anatase-type TiO2 with Sn occupying 2 of the Ti sites in 8 formula units (one quasi-random cell, stress-free, space group C2/m, the ideal anatase cell's axes a ≤ b, single domain at 0 K and fixed strain) was studied in DFT (LDA) (remark: the same calculation in r2SCAN+rVV10 missed its lab check), where its mean static permittivity equals 34.8, its static permittivity along a equals 47.4, its static permittivity along b equals 37.6 and its static permittivity along c equals 19.2.
Within DFT-r2SCAN, an O atom (bonded to 2 In and 2 Zn; 2.09 Å from the defect) at an O vacancy holding one H (charge -1; as H on metal; the missing O was bonded to 2 In and 2 Zn; nearest metals Zn at 1.8 Å, In at 2.0 Å, Zn at 2.3 Å, In at 2.7 Å and In at 3.7 Å) in In-Ga-Zn oxide (amorphous, 5:1:6 metal atomic ratio) (remark: not checked against measurements; a learned potential made the glass; it may ionize in a larger cell; metals trap two of the electrons, and in HSE06 such forms are almost never as stable as charge +1; without the cell's charged background, about 0.2 eV higher per unit of positive charge; with the core hole its sign may differ) is found to have an initial-state O 1s binding-energy shift (relative to its element's mean in the defect-free film) of -0.60 eV and an initial-state O 1s binding-energy shift (relative to the same atom without the defect) of -0.44 eV.
interstitial F at the Σ5 (310)[001] symmetric tilt grain boundary in L12 Al3Sc (0.95 solute atoms per nm²) was studied in DFT-PBEsol (remark: not checked against measurements), where its segregation energy from the same sort of site in bulk Al3Sc (negative if bound) (most stable site) equals -1.29 eV.
Within binary-encounter-Bethe (BEB) theory on Hartree-Fock orbitals with an ωB97M-V threshold, gaseous AlBr3(NCMe) (name: (acetonitrile)tribromoaluminium) (remark: not checked against measurements) is found to have an electron-impact ionization rate coefficient (Maxwellian electrons, kT = 2 eV) of 6.8e-16 m³/s, an electron-impact ionization rate coefficient (Maxwellian electrons, kT = 3 eV) of 5.5e-15 m³/s, an electron-impact ionization rate coefficient (Maxwellian electrons, kT = 5 eV) of 3.4e-14 m³/s and an electron-impact ionization rate coefficient (Maxwellian electrons, kT = 10 eV) of 1.6e-13 m³/s.
Within ωB97M-V/SMD//B3LYP-D4, the first transition state in the aqueous cleavage of the Sn-O bond of Sn(OH)3-OSn(OH)3 (a cluster model of SnO2) by HO2⁻ (keeping its O-O bond) (3 further explicit waters, etchant at 1 mol/L, a path on which the metal first binds the new group; at this point: Sn-O forms) is found to have a Sn-O Wiberg bond order (bond to the leaving group) of 0.38, an intrinsic atomic orbital charge on the central Sn of 1.95 e, an intrinsic atomic orbital charge on the leaving O of -0.85 e and a Sn-O Wiberg bond order (forming bond) of 0.05.
The reaction MoO2Cl2 → MoOCl2* + O* on Si(100)-(2×1):H with one H per dimer atom (1.18 nm² cell) was studied in optB88-vdW//r2SCAN+rVV10 (remark: not checked against measurements; the path was followed in a higher electronic state), where its reaction energy (from the separated reactants to the adsorbed products, with the surface annealed) equals -0.83 eV.
Within r2SCAN+rVV10, the reaction OH* + PhCOOH → C7H5O2* + H2O (PhCOOH = benzoic acid) on OH-terminated amorphous Al2O3 (7.2 OH nm⁻²) (1.11 nm² cell) (remark: this method missed its lab check on barriers; a lower path may exist; an unconfirmed saddle; includes a surface proton's move; one patch of a glass that a learned potential made; the slab has a lower form) is found to have an activation barrier (from the adsorbed state) of 0.49 eV.
2,2,6,6-tetramethyl-3,5-heptanedione (enol) adsorbed on bare Ru(0001) (coverage 0.63 per nm², intact) was studied in r2SCAN+rVV10, where its net Bader charge on the adsorbate equals -0.77 e and its work function change on adsorption equals -1.05 eV.
Tetrakis(dimethylamido)hafnium adsorbed on a full inhibitor layer of ethanol (bound by EtOH + OH* → C2H5O* + H2O; 4.1 per nm²), less one molecule per cell, on OH-terminated amorphous TiO2 (4.1 OH nm⁻²) (1.46 nm² cell) was studied in transition-state theory on rev-vdW-DF2//r2SCAN+rVV10 (remark: not checked against measurements; one patch of a glass that a learned potential made; with estimated vibrations), where its Arrhenius activation energy of molecular desorption (250 °C) equals 1.27 eV, its log10 of the rate constant of molecular desorption in s⁻¹ (150 °C) equals 7.8, its log10 of the rate constant of molecular desorption in s⁻¹ (250 °C) equals 10.7 and its log10 of the rate constant of molecular desorption in s⁻¹ (350 °C) equals 12.7.
substitutional Ga on one Si site 2.5 Å below the Si-terminated (112) surface of tetragonal WSi2 was studied in RPBE on rescaled rev-vdW-DF2 geometries (remark: the same calculation in rev-vdW-DF2 missed its lab check on pure metals), where its substitution energy (Ga taken from gaseous GaH3 minus 3/2 H2, Si returned to solid Si) equals -0.36 eV and its segregation energy (from the like site 4.4 Å deep, negative if this site is favored) equals 0.08 eV.
gaseous VOCl2⁻ (triplet, anion of: dichlorooxovanadium) was studied in ωB97X-D3(BJ), where its zero-point energy equals 0.136 eV.
Within PBEsol on HSE06 geometries, Fe at the Zr position in baddeleyite (zirconium dioxide) (charge -1, spin 5/2, about C1 symmetry, nucleus: O with 3 Zr at 2.14 to 2.30 Å and 1 Fe at 2.17 Å, 2.17 Å from the atom with the most spin) is found to have an isotropic ¹⁷O hyperfine coupling a of -8.29 MHz, an axial ¹⁷O hyperfine coupling b (A∥ = a + 2b) of -2.15 MHz, a quadrupole coupling eQVzz/h of ¹⁷O of -1.23 MHz and a net spin on the atom (in its Voronoi cell) of 0.092 electrons.
Within DFT-HSE06, P at the Si position in low quartz (silicon dioxide) (net spin 1 μB at charge 0 and 0 μB at charge -1, in a metastable form at charge 0) (remark: one charge is never the lowest (negative U)) is found to have a mass-weighted displacement ΔQ between the charge states (0/-1) of 8.03 amu^½ Å and a largest displacement of an atom between the charge states (0/-1) of 1.26 Å.
Within PBE0-D3(BJ)//ωB97X-D3(BJ), the reactant complex of the gas-phase reaction HfCpCl3 + Si(OH)3(Si(OH)3) → Hf(Si(OH)3)CpCl2 + SiCl(OH)3 (singlet; second reactant: a molecular model of an oxygen vacancy, which is an Si-Si bond; surface modeled: silica) (remark: not checked against measurements) is found to have an enthalpy at 298 K relative to the separated reactants of -94.7 kJ/mol.
Within ωB97X-D3(BJ), gaseous Ni(NH2)2⁻ (doublet, anion of: diamidonickel) (remark: a structure keeps a stray imaginary mode) is found to have a Ni-N distance (center to ligand) of 1.842 Å and a N-Ni-N angle of 180 degrees.
gaseous ZrCl3(Me-amd) (name: trichloro(N,N'-dimethylacetamidinato)zirconium) was studied in ωB97X-D3(BJ), where its shortest Zr-Cl distance (center to ligand) equals 2.336 Å, its longest Zr-Cl distance (center to ligand) equals 2.373 Å, its shortest Zr-N distance (center to ligand) equals 2.166 Å, its longest Zr-N distance (center to ligand) equals 2.196 Å, its smallest Cl-Zr-Cl angle equals 100 degrees and its largest Cl-Zr-Cl angle equals 112 degrees.
A Si atom (bonded to 4 O at 1.56 to 1.79 Å; 2.8 Å from the defect's centre; 0.4 Å into the amorphous Al2O3 from the interface) at an O vacancy (charge +2; 0.6 Å into the amorphous Al2O3 from the interface) in a stack of non-crystalline Al2O3 layer over a non-crystalline SiO2 underlayer was studied in PBEsol ΔSCF on HSE06 geometries (remark: atoms' shifts narrowly missed their lab check; one small model of the interface; the frozen core made Si's shifts 12% too large in test molecules; includes this model's interface dipole), where its core-level Si 2p binding-energy shift (relative to the mean line inside the amorphous SiO2 without the defect) equals 1.25 eV, its initial-state part of the Si 2p shift (relative to the mean line inside the amorphous SiO2 without the defect) equals 1.50 eV and its final-state (screening) part of the Si 2p shift (relative to the mean line inside the amorphous SiO2 without the defect) equals -0.25 eV.
Within r2SCAN + T-matrix and Boltzmann transport, Sn at the Si position in β-silicon nitride in P63/m, hexagonal (charge -2, Sn relaxed off the site, like an interstitial beside a vacancy, no free-carrier scattering, 1e20 defects/cm³, averaged over directions) (remark: this method missed its lab check on dopants that give free carriers; the defect's scattering is probably a little low; this method makes the pure crystal's conductivity far too high) is found to have a lattice thermal conductivity at 200 K of 83.4 W/(m K), a lattice thermal conductivity at 400 K of 52.4 W/(m K) and a lattice thermal conductivity at 600 K of 40.0 W/(m K).
Within a collision-limit estimate on PBE0-D3(BJ), the gas-phase reaction [AlCl2(OAc)]2 → 2 AlCl2(OAc) (remark: not checked against measurements) is found to have a log10 of an upper bound on the high-pressure rate constant in s⁻¹ (200 °C) of 3.4, a log10 of an upper bound on the high-pressure rate constant in s⁻¹ (300 °C) of 6.3 and a log10 of an upper bound on the high-pressure rate constant in s⁻¹ (400 °C) of 8.3.
The complex formed by the O self-interstitial and Sn at the In position in IGZO in P2/m, monoclinic (Ga and Zn ordered in rows, charge +1, on the In site with 6 O at 2.15 to 2.21 Å and the O site with 1 Ga at 1.94 Å and 3 In at 2.21 to 2.23 Å, atom: Sn with 6 O at 2.05 to 2.13 Å, part of the defect) was studied in r2SCAN ΔSCF (remark: such values missed their lab check, which had only other elements), where its core-level Sn 3d binding-energy shift (relative to Sn on Ga's site at charge +1) equals -0.27 eV, its initial-state part of the Sn 3d shift (relative to Sn on Ga's site at charge +1) equals -0.23 eV and its final-state (screening) part of the Sn 3d shift (relative to Sn on Ga's site at charge +1) equals -0.04 eV.
an additional silver atom in the amorphous SiO2 matrix (charge 0, mean over cells) was studied in DFT-r2SCAN (remark: a learned potential made the glass), where its Bader charge of Ag (at the start of migration) equals 0.10 e, its net spin moment (at the start of migration) equals 1 μB, its distance from Ag to its nearest atom (at the start of migration) equals 3.21 Å and its strain energy of the glass (at the start of migration) equals 0.00 eV.
nickel disilicide(221) surface (fluorite structure, unreconstructed, terrace ending in a whole Si-Ni-Si layer, vicinal to (111), second lowest-energy edge termination in PBEsol at midway chemical potentials, whose least coordinated atom is Ni with 4 neighbours, with 1 fewer Si atom per period than the crystal and its terraces would have) was studied in RPBE on rescaled PBEsol geometries (remark: not checked against measurements), where its surface energy (chemical potentials midway between the pure elements' limits) equals 1.05 J/m².
Within DFT-HSE06, the W interstitial in monoclinic hafnia in P21/c, monoclinic (charge -3, spin 1/2, about C1 symmetry) (remark: this charge is never the stable one) is found to have a net spin on all the Hf atoms of 0.22 electrons, a net spin on all the O atoms of 0.33 electrons and a net spin on all the W atoms of 0.45 electrons.
Within LAK on r2SCAN+rVV10 geometries, vanadium-doped 2H-MoSe2 (P63/mmc) at a doping level of 5.0×10²⁰ atoms/cm³ (3.12% Mo-site substitution) (bulk layered crystal, periodic array of neutral dopants, at the undoped r2SCAN+rVV10 lattice, no spin-orbit coupling) (remark: the same calculation in HSE06 missed its lab check) is found to have a computed change in the band gap on doping (between the host-like band edges) of -0.040 eV.
Within PBE0-D3(BJ)//ωB97X-D3(BJ), the gas-phase dissociative electron attachment e⁻ + VO(NH2)3 → VO(NH2)2 + NH2⁻ (remark: not checked against measurements) is found to have a thermochemical threshold energy at 0 K of 2.43 eV.
Within r2SCAN-D4//ωB97X-D3(BJ), gaseous Pt(OH)⁻ (singlet, anion of: hydroxoplatinum) is found to have an electronic energy of the triplet relative to the singlet of 0.35 eV.
Experiment gives BiCuMg (F-43m) a = 6.256 Å (cubic fluorite-like). Within DFT-r2SCAN, half-Heusler BiCuMg is found to have a lattice constant a of 6.360 Å.
Within DFT-PBEsol, polar Pca2₁ ZrO2 containing Ba on 6.25% of cation sites together with compensating O-site vacancies on 3.12% of O sites ((111) film at -2% biaxial strain, one quasi-random Zr30Ba2O62 cell) (remark: not checked against measurements) is found to have a mean static permittivity (at fixed strain) of 28.3, a static permittivity normal to the film (at fixed strain) of 32.1, a mean optical permittivity of 5.43, a static permittivity along the long axis a (at fixed strain) of 23.0, a static permittivity along b (at fixed strain) of 26.1 and a static permittivity along the polar axis c (at fixed strain) of 35.9.
Within ωB97X-D3(BJ), gaseous GeCl3(NiPr2)⁻ (doublet, anion of: trichloro(diisopropylamino)germane) is found to have a highest Hirshfeld spin population on one Cl atom of 0.22 and a Hirshfeld spin population on the diisopropylamido ligand of 0.09.
SiH3N(C(CH3)(NCH3))(CH3) adsorbed on Si-terminated IrSi(011) (axes b < a < c) was studied in r2SCAN+rVV10//rev-vdW-DF2 (remark: the same calculation in rev-vdW-DF2 missed its lab check on binding energies; some starts fell apart, so it may be short-lived), where its harmonic free energy of adsorption at 10 Pa (200 °C) equals -0.55 eV, its harmonic free energy of adsorption at 10 Pa (300 °C) equals -0.25 eV and its harmonic free energy of adsorption at 10 Pa (400 °C) equals 0.04 eV.
the silylation channel of the gas-phase MoOCl4 + SiH4 reaction leading to MoO(SiH3)Cl3 + HCl was studied in ωB97X-D3(BJ), where its Mo-Si distance (new bond in the first product) equals 2.56 Å, its Mo-Si Mayer bond order (new bond in the first product) equals 0.85, its Hirshfeld charge on the Mo in the first product equals 0.70 e, its H-Cl distance (new bond in the second product) equals 1.28 Å and its H-Cl Mayer bond order (new bond in the second product) equals 0.99.
Hf0.5Zr0.5O2:La (6.25 cat%) in the monoclinic P21/c phase with compensating V_O on 1.56% of sites (clamped to the polar phase's (001) plane at -3% biaxial strain, in its own lowest orientation, one quasi-random Hf15Zr15La2O63 cell) was studied in r2SCAN+rVV10, where its mean Born effective charge of La equals 4.35 e, its mean Born effective charge of Hf equals 5.18 e, its mean Born effective charge of Zr equals 5.24 e and its mean Born effective charge of O equals -2.62 e.